Computed values

rhombohedral ordered Hf0.8Ti0.2C in R-3m by GGA-PBEsol => DOS within ~0.2 eV of E_F 0.150 states/eV per atom